Si(110)/LaGe interface by r2SCAN with HSE06 band edges → φ<sub>Bn</sub> 0.46 eV, φ<sub>Bp</sub> 0.65 eV
Hf<sub>5</sub>Al<sub>3</sub>N(0001) (P6<sub>3</sub>/mcm)/CdS(10-10) (P6<sub>3</sub>mc) Schottky contact by r2SCAN+rVV10 with HSE06 band edges (remark: this method failed a lab check: a barrier's change between two metals on one substrate) → φ<sub>Bn</sub> 0.11 eV, φ<sub>Bp</sub> 2.08 eV
3C-SiC(001)/Fe<sub>2</sub>CuGe<sub>2</sub> interface by r2SCAN with HSE06 band edges (remark: this method failed its lab check) → φ<sub>Bn</sub> 0.48 eV, φ<sub>Bp</sub> 1.75 eV
amorphous AlSmO3 on InGaAs2 by r2SCAN with hybrid band edges (remark: a learned potential made the glass; this method failed its lab check; 4f levels left out) → barrier height for electrons going from InGaAs<sub>2</sub> to AlSmO<sub>3</sub> 2.776 eV, barrier height for holes going from InGaAs<sub>2</sub> to AlSmO<sub>3</sub> 2.931 eV
TiAl(110) (P4/mmm)/MgSb<sub>2</sub>O<sub>6</sub>(100) (P4<sub>2</sub>/mnm) Schottky contact by r2SCAN+rVV10 with HSE06 band edges (remark: this method failed a lab check: a barrier's change between two metals on one substrate) → φ<sub>Bn</sub> -0.21 eV, φ<sub>Bp</sub> 3.48 eV
Sb on BAs(001) by r2SCAN with HSE06 band edges (remark: this method failed a lab check: a barrier's change between two contacts on one III–V crystal; this method failed a lab check: a barrier's change between two nitrides or other such compounds on Si or Ge) → φ<sub>Bn</sub> 1.63 eV, φ<sub>Bp</sub> 0.13 eV
Zn(0001) on SrMoO4(001) (scheelite structure) by r2SCAN+rVV10 with HSE06 band edges → φ<sub>Bn</sub> 0.91 eV
PdSn4 on β-Ga2O3(001) by r2SCAN with HSE06 band edges (remark: this method failed its lab check) → φ<sub>Bn</sub> 1.11 eV, φ<sub>Bp</sub> 3.08 eV
P63/mmc Ti3SiC2(0001) on P-3m1 La2O3(0001) by r2SCAN+rVV10 with HSE06 band edges (remark: this method failed a lab check: a barrier's change between two metals on one substrate) → φ<sub>Bn</sub> 0.74 eV, φ<sub>Bp</sub> 4.54 eV
Y(0001) on top of HfGeO<sub>4</sub>(112) by r2SCAN+rVV10 with HSE06 band edges → φ<sub>Bn</sub> 1.73 eV
Ta<sub>2</sub>GaC(0001) (P6<sub>3</sub>/mmc)/SnNb<sub>2</sub>O<sub>6</sub>(100) (C2/c) Schottky contact by r2SCAN+rVV10 with HSE06 band edges (remark: this method failed a lab check: a barrier's change between two metals on one substrate) → φ<sub>Bn</sub> 0.32 eV, φ<sub>Bp</sub> 2.16 eV
ScPd<sub>3</sub>(110) (Pm-3m)/InGaP<sub>2</sub>(100) (P-4m2) [zincblende (110)] Schottky contact by r2SCAN+rVV10 with HSE06 band edges (remark: this method failed a lab check: a barrier's change between two metals on one substrate) → φ<sub>Bn</sub> 0.97 eV, φ<sub>Bp</sub> 0.81 eV
InGaP<sub>2</sub>(001)/Hf interface by r2SCAN with HSE06 band edges (remark: this method failed a lab check: a barrier's change between two contacts on one III–V crystal; this method failed a lab check: a barrier's change between two nitrides or other such compounds on Si or Ge) → φ<sub>Bn</sub> 0.79 eV, φ<sub>Bp</sub> 0.94 eV
NiGe(001) (Pnma)/CdTe(100) (F-43m) Schottky contact by r2SCAN+rVV10 with HSE06 band edges (remark: this method failed a lab check: a barrier's change between two metals on one substrate) → φ<sub>Bn</sub> 0.64 eV, φ<sub>Bp</sub> 0.65 eV
CuSe<sub>2</sub>(010) (Pnnm)/InP(110) (F-43m) Schottky contact by r2SCAN+rVV10 with HSE06 band edges (remark: this method failed a lab check: a barrier's change between two metals on one substrate) → φ<sub>Bn</sub> 0.63 eV, φ<sub>Bp</sub> 0.75 eV
Pd<sub>2</sub>Ge(10-10) (P-62m)/HfS<sub>3</sub>(001) (P2<sub>1</sub>/m) Schottky contact by r2SCAN+rVV10 with HSE06 band edges (remark: this method failed a lab check: a barrier's change between two metals on one substrate) → φ<sub>Bn</sub> 0.73 eV, φ<sub>Bp</sub> 1.20 eV